First-principles data

Si–O bond-breaking step in the wet etching of SiO2 (modeled by the SiF3-OSi(OH)3 cluster) by aqueous HO2⁻ with retention of the etchant's O–O bond, 3 further explicit waters, etchant at 1 mol/L, an alternative to the lowest path found, associative path by r2SCAN-D4/SMD//B3LYP-D4 (remark: this method missed its lab check; the vibrations don't confirm a saddle) → activation free energy at 25 °C (largest rise from the reactants or any earlier minimum) 50.1 kJ mol⁻¹
the aqueous oxidation of the In-P bond of In(OH)2(H2O)-PH2 (a cluster model of InP) by H2O2 with H3O⁺, 3 further explicit waters, etchant at 1 mol/L, its parts already together, multistep oxidation by ωB97M-V/C-PCM//B3LYP-D4 (remark: this method missed its lab check; probably too high, as this functional overestimates saddles with a long O-O bond; the metal has fewer neighbors than in many solids, so may react far more easily than its film; the metal may hold too few waters; ωB97M-V's barriers on metals are below measured ones) → Δ‡G at 25 °C (greatest increase from the reactants or any preceding local minimum, counting those off the path) 123.5 kJ mol⁻¹, log10(k_Eyring/s⁻¹) per bond at 25 °C with 1 mol/L pre-associated etchant -8.8
Si–H bond-breaking reaction of silicon with NH3 in aqueous media (cluster model: Si(SiH3)3–H), 3 further explicit waters, etchant at 1 mol/L, an alternative to the lowest path found, direct path with no adduct by DLPNO-CCSD(T)/CBS//B3LYP-D4 plus ωB97M-V/SMD solvation (remark: this method missed its lab check) → activation free energy at 25 °C (largest rise from the reactants or any earlier minimum) 178.3 kJ mol⁻¹
aqueous reaction Zn(OH)(H2O)2-OZn(OH)(H2O)2 + H3PO4 (Zn-O scission, cluster model of In, Ga, Zn or Sn oxide, e.g. IGZO, ITO), 3 further explicit waters, etchant at 1 mol/L, a path on which the metal first binds the new group by PBE0-D3(BJ)/SMD//B3LYP-D4 (remark: this method missed its lab check; the metal has fewer neighbors than in many solids, so may react far more easily than its film; the metal may hold too few waters; ωB97M-V's barriers on metals are below measured ones; forms with a further bridge, which can be much lower, were left out) → activation free energy at 25 °C (largest rise from the reactants or any earlier minimum) 21.7 kJ mol⁻¹, log10(k_Eyring/s⁻¹) per bond at 25 °C with 1 mol/L etchant 9.0
the aqueous cleavage of the Si-Ge bond of SiH(GeH3)(OH)-GeH3 (a cluster model of SiGe) by OH⁻, 3 further explicit waters, etchant at 1 mol/L, associative path by PBE0-D3(BJ)/SMD//B3LYP-D4 (remark: this method missed its lab check; ωB97M-V's barriers for Ge and SiGe are far above those from measured etch rates) → activation free energy at 25 °C (largest rise from the reactants or any earlier minimum) 59.0 kJ mol⁻¹, log10(k_Eyring/s⁻¹) per bond at 25 °C with 1 mol/L etchant 2.5
the aqueous cleavage of the Ge-H bond of GeH(SiH3)(OH)-H (a cluster model of SiGe) by HF2⁻, 3 further explicit waters, etchant at 1 mol/L, associative path by r2SCAN-D4/SMD//B3LYP-D4 (remark: this method missed its lab check; ωB97M-V's barriers for Ge and SiGe are far above those from measured etch rates) → activation free energy at 25 °C (largest rise from the reactants or any earlier minimum) 97.5 kJ mol⁻¹, log10(k_Eyring/s⁻¹) per bond at 25 °C with 1 mol/L etchant -4.3
the aqueous oxidation of the Si-Ge bond of SiH(SiH3)2-GeH3 (a cluster model of SiGe) by HO2⁻, 3 further explicit waters, etchant at 1 mol/L, multistep oxidation by ωB97M-V/SMD//B3LYP-D4 (remark: this method missed its lab check; ωB97M-V's barriers for Ge and SiGe are far above those from measured etch rates) → activation free energy at 25 °C (largest rise from the reactants or any earlier minimum) 49.9 kJ mol⁻¹, log10(k_Eyring/s⁻¹) per bond at 25 °C with 1 mol/L etchant 4.0, log10 of the dilute-limit bimolecular TST rate constant per bond in M⁻¹ s⁻¹ at 25 °C 4.0
aqueous oxidation of the Ge-Ge bond of Ge(GeH3)(SiH3)(OH)-GeH3 (a cluster model of SiGe) by HO2⁻, 3 further explicit waters, etchant at 1 mol/L, one-step oxidation by r2SCAN-D4/SMD//B3LYP-D4 (remark: this method missed its lab check; ωB97M-V's barriers for Ge and SiGe are far above those from measured etch rates) → activation free energy at 25 °C (largest rise from the reactants or any earlier minimum) 38.6 kJ mol⁻¹, log10(k_Eyring/s⁻¹) per bond at 25 °C with 1 mol/L etchant 6.0
the aqueous cleavage of the Si-N bond of Si(NH2)(OH)2-NH2 (a cluster model of silicon nitride) by H3PO4, 3 further explicit waters, etchant at 1 mol/L, an alternative to the lowest path found, associative path by LC-ωPBE-D3(BJ)/SMD//B3LYP-D4 (remark: this method missed its lab check; ωB97M-V's Si-N barriers are far below those from measured etch rates) → activation free energy at 25 °C (largest rise from the reactants or any earlier minimum) 40.3 kJ mol⁻¹
aqueous cleavage of the Si-C bond of Si(OH)3-CH=CH2 (a cluster model of a low-k film, as made or after a plasma) by F⁻, 3 further explicit waters, etchant at 1 mol/L, associative path by ωB97M-V/C-PCM//B3LYP-D4 (remark: this method missed its lab check) → activation free energy at 25 °C (largest rise from the reactants or any earlier minimum) 133.7 kJ mol⁻¹, log10(k_Eyring/s⁻¹) per bond at 25 °C with 1 mol/L etchant -10.6
HF-facilitated reaction of water with Si(OH)3-F that breaks the Si–F bond in aqueous solution, 3 further explicit waters, etchant at 1 mol/L, associative path by PBE0-D3(BJ)/SMD//B3LYP-D4 (remark: this method missed its lab check) → activation free energy at 25 °C (largest rise from the reactants or any earlier minimum) 75.0 kJ mol⁻¹, log10(k_Eyring/s⁻¹) per bond at 25 °C with 1 mol/L etchant -0.3
Si(OSiH3)F2-OSiH3 + NH4⁺/F⁻ (aqueous Si–O cleavage, SiO2 cluster model), 3 further explicit waters, etchant at 1 mol/L, its parts already together, an alternative to the lowest path found, associative path by r2SCAN-D4/SMD//B3LYP-D4 (remark: this method missed its lab check) → activation free energy at 25 °C (largest rise from the reactants or any earlier minimum) 38.5 kJ mol⁻¹
HO2⁻ oxidation of the germanium–hydrogen bond of GeH(GeH3)2-H, a cluster representing germanium, in aqueous medium, 3 further explicit waters, etchant at 1 mol/L, one-step oxidation by PBE0-D3(BJ)/SMD//B3LYP-D4 (remark: this method missed its lab check; B3LYP-D4 and ωB97M-V disagree, so the saddle may be misplaced; ωB97M-V's barriers for Ge and SiGe are far above those from measured etch rates) → activation free energy at 25 °C (largest rise from the reactants or any earlier minimum) 108.7 kJ mol⁻¹, log10(k_Eyring/s⁻¹) per bond at 25 °C with 1 mol/L etchant -6.3
Si–N bond scission in Si(CH3)(NH2)2-NHSiH3, a molecular model of SiCN, via acidic hydrolysis with H3O⁺ in water, 3 further explicit waters, etchant at 1 mol/L, associative path by LC-ωPBE-D3(BJ)/SMD//B3LYP-D4 (remark: this method missed its lab check; probably overstates the barrier, as another protonated group would leave first; ωB97M-V's Si-N barriers are far below those from measured etch rates) → Δ‡G at 25 °C (greatest increase from the reactants or any preceding local minimum, counting those off the path) 69.3 kJ mol⁻¹, log10(k_Eyring/s⁻¹) per bond at 25 °C with 1 mol/L etchant 0.7
aqueous cleavage of the Si-Si bond of SiH3-SiH3 (a cluster model of silicon) by OH⁻ with N(CH3)4⁺, 3 further explicit waters, etchant at 1 mol/L, its parts already together, associative path by PBE0-D3(BJ)/SMD//B3LYP-D4 (remark: this method missed its lab check) → activation free energy at 25 °C (largest rise from the reactants or any earlier minimum) 44.4 kJ mol⁻¹, log10(k_Eyring/s⁻¹) per bond at 25 °C with 1 mol/L pre-associated etchant 5.0
aqueous Si–N bond cleavage in Si(NH2)2F-NH2 (Si3N4 cluster model) by H2O with the assistance of H3PO4, 3 further explicit waters, etchant at 1 mol/L, an alternative to the lowest path found, associative path by ωB97M-V/SMD//B3LYP-D4 (remark: this method missed its lab check; ωB97M-V's Si-N barriers are far below those from measured etch rates) → activation free energy at 25 °C (largest rise from the reactants or any earlier minimum) 104.0 kJ mol⁻¹
breaking of the Al-O bond in a cluster model of Al2O3, AlF2(H2O)-OAl(OH)2(H2O), on reaction with F⁻ in the aqueous phase, 3 further explicit waters, etchant at 1 mol/L, a path on which the metal first binds the new group by ωB97M-V/C-PCM//B3LYP-D4 (remark: this method missed its lab check; the metal has fewer neighbors than in many solids, so may react far more easily than its film; the metal may hold too few waters; ωB97M-V's barriers on metals are below measured ones; forms with a further bridge, which can be much lower, were left out) → activation free energy at 25 °C (largest rise from the reactants or any earlier minimum) 38.6 kJ mol⁻¹, log10(k_Eyring/s⁻¹) per bond at 25 °C with 1 mol/L etchant 6.0
the aqueous cleavage of the Si-H bond of Si(SiH3)2F-H (a cluster model of silicon) by water, 3 further explicit waters, in pure water, associative path by ωB97M-V/C-PCM//B3LYP-D4 (remark: this method missed its lab check) → activation free energy at 25 °C (largest rise from the reactants or any earlier minimum) 82.2 kJ mol⁻¹, log10(k_Eyring/s⁻¹) per bond at 25 °C in pure water -1.6
aqueous cleavage of the Si-Si bond of Si(OSiH3)(SiH3)(OH)-SiH3 (a cluster model of silicon with oxygen) by HF2⁻, 3 further explicit waters, etchant at 1 mol/L, associative path by r2SCAN-D4/SMD//B3LYP-D4 (remark: this method missed its lab check) → activation free energy at 25 °C (largest rise from the reactants or any earlier minimum) 48.4 kJ mol⁻¹, log10(k_Eyring/s⁻¹) per bond at 25 °C with 1 mol/L etchant 4.3
aqueous cleavage of the Si-O bond of Si(OH)-O at a bridgehead of the cage Si(OSiH2O)3SiH (a cluster model of SiO2) by F⁻, 3 further explicit waters, etchant at 1 mol/L, associative path by PBE0-D3(BJ)/SMD//B3LYP-D4 (remark: this method missed its lab check) → activation free energy at 25 °C (largest rise from the reactants or any earlier minimum) 59.4 kJ mol⁻¹, log10(k_Eyring/s⁻¹) per bond at 25 °C with 1 mol/L etchant 2.4
H2SO5 oxidation of the Ge–Ge linkage of GeH2(GeH3)-GeH3 (a molecular model of germanium) in water, 3 further explicit waters, etchant at 1 mol/L, its parts already together, one-step oxidation by LC-ωPBE-D3(BJ)/SMD//B3LYP-D4 (remark: this method missed its lab check; B3LYP-D4 and ωB97M-V disagree, so the saddle may be misplaced; ωB97M-V's barriers for Ge and SiGe are far above those from measured etch rates) → activation free energy at 25 °C (largest rise from the reactants or any earlier minimum) 168.1 kJ mol⁻¹, log10(k_Eyring/s⁻¹) per bond at 25 °C with 1 mol/L pre-associated etchant -16.7
the aqueous cleavage of the Si-O bond of Si(OH)3-OB(OH)3⁻ (a cluster model of borosilicate glass) by H3PO4, 3 further explicit waters, etchant at 1 mol/L, associative path by LC-ωPBE-D3(BJ)/SMD//B3LYP-D4 (remark: this method missed its lab check) → activation free energy at 25 °C (largest rise from the reactants or any earlier minimum) 55.5 kJ mol⁻¹, log10(k_Eyring/s⁻¹) per bond at 25 °C with 1 mol/L etchant 3.1
aqueous SiCl3-Cl + HF2⁻ reaction (Si-Cl bond broken), 3 further explicit waters, etchant at 1 mol/L, an alternative to the lowest path found, associative path by PBE0-D3(BJ)/SMD//B3LYP-D4 (remark: this method missed its lab check) → activation free energy at 25 °C (largest rise from the reactants or any earlier minimum) 56.3 kJ mol⁻¹
aqueous cleavage of the Si-O bond of Si(OH)3-OH by water (helped by H3PO4), 3 further explicit waters, etchant at 1 mol/L, an alternative to the lowest path found, associative path by ωB97M-V/SMD//B3LYP-D4 (remark: this method missed its lab check) → activation free energy at 25 °C (largest rise from the reactants or any earlier minimum) 78.7 kJ mol⁻¹
aqueous cleavage of the Si-O bond of Si(OSi(OH)3)2F-OSi(OH)3 (a cluster model of SiO2) by OH⁻, 3 further explicit waters, etchant at 1 mol/L, associative path by r2SCAN-D4/SMD//B3LYP-D4 (remark: this method missed its lab check) → activation free energy at 25 °C (largest rise from the reactants or any earlier minimum) 58.0 kJ mol⁻¹, log10(k_Eyring/s⁻¹) per bond at 25 °C with 1 mol/L etchant 2.6
aqueous-phase reaction of HF, aided by H3O⁺, with the silicon nitride model compound Si(NH2)F2-N(SiH3)2 to break the Si–N bond, 3 further explicit waters, etchant at 1 mol/L, its parts already together, associative path by ωB97M-V/C-PCM//B3LYP-D4 (remark: this method missed its lab check; probably overstates the barrier, as another protonated group would leave first; ωB97M-V's Si-N barriers are far below those from measured etch rates) → activation free energy at 25 °C (largest rise from the reactants or any earlier minimum) 50.4 kJ mol⁻¹, log10(k_Eyring/s⁻¹) per bond at 25 °C with 1 mol/L pre-associated etchant 4.0
Ge-Ge bond cleavage by F⁻ in the germanium cluster model Ge(GeH3)2(OH)-GeH3 in water, 3 further explicit waters, etchant at 1 mol/L, direct path with no adduct by ωB97M-V/SMD//B3LYP-D4 (remark: this method missed its lab check; ωB97M-V's barriers for Ge and SiGe are far above those from measured etch rates) → activation free energy at 25 °C (largest rise from the reactants or any earlier minimum) 129.8 kJ mol⁻¹, log10(k_Eyring/s⁻¹) per bond at 25 °C with 1 mol/L etchant -9.9, log10 of the dilute-limit bimolecular TST rate constant per bond in M⁻¹ s⁻¹ at 25 °C -9.9
Si–Si bond-breaking reaction between OH⁻ and SiH2(OH)-Si(SiH3)2GeH3, a cluster model for SiGe, in water, 3 further explicit waters, etchant at 1 mol/L, associative path by ωB97M-V/SMD//B3LYP-D4 (remark: this method missed its lab check) → activation free energy at 25 °C (largest rise from the reactants or any earlier minimum) 55.4 kJ mol⁻¹, log10(k_Eyring/s⁻¹) per bond at 25 °C with 1 mol/L etchant 3.1, log10 of the dilute-limit bimolecular TST rate constant per bond in M⁻¹ s⁻¹ at 25 °C 5.4
aqueous cleavage of the Si-O bond of SiF2-O in the ring SiF2O(SiH2O)3 (a cluster model of SiO2) by OH⁻, 3 further explicit waters, etchant at 1 mol/L, associative path by LC-ωPBE-D3(BJ)/SMD//B3LYP-D4 (remark: this method missed its lab check) → activation free energy at 25 °C (largest rise from the reactants or any earlier minimum) 67.7 kJ mol⁻¹, log10(k_Eyring/s⁻¹) per bond at 25 °C with 1 mol/L etchant 0.9
aqueous cleavage of the Sn-O bond of Sn(OH)3-OSn(OH)2CH3 (a cluster model of a tin-oxo resist) by HF2⁻, 3 further explicit waters, etchant at 1 mol/L, a path on which the metal first binds the new group by r2SCAN-D4/SMD//B3LYP-D4 (remark: this method missed its lab check; another path, with a much lower barrier, may be taken instead; the metal has fewer neighbors than in many solids, so may react far more easily than its film; the metal may hold too few waters; ωB97M-V's barriers on metals are below measured ones; forms with a further bridge, which can be much lower, were left out) → activation free energy at 25 °C (largest rise from the reactants or any earlier minimum) 39.7 kJ mol⁻¹, log10(k_Eyring/s⁻¹) per bond at 25 °C with 1 mol/L etchant 5.8
breaking of the silicon-silicon bond in SiH2F-SiH3 (a molecular model of silicon) by the OH⁻ ion in water, 3 further explicit waters, etchant at 1 mol/L, associative path by ωB97M-V/SMD//B3LYP-D4 (remark: this method missed its lab check; rough, as its top isn't a saddle) → activation free energy at 25 °C (largest rise from the reactants or any earlier minimum) 36.1 kJ mol⁻¹, log10(k_Eyring/s⁻¹) per bond at 25 °C with 1 mol/L etchant 6.5
Ge wet-etch step modeled by Ge-Ge cleavage of the Ge(GeH3)2(OH)-GeH3 cluster with HF in water, 3 further explicit waters, etchant at 1 mol/L, an alternative to the lowest path found, direct path with no adduct by LC-ωPBE-D3(BJ)/SMD//B3LYP-D4 (remark: this method missed its lab check; rough, as a constrained structure stands in for a saddle; ωB97M-V's barriers for Ge and SiGe are far above those from measured etch rates) → activation free energy at 25 °C (largest rise from the reactants or any earlier minimum) 158.8 kJ mol⁻¹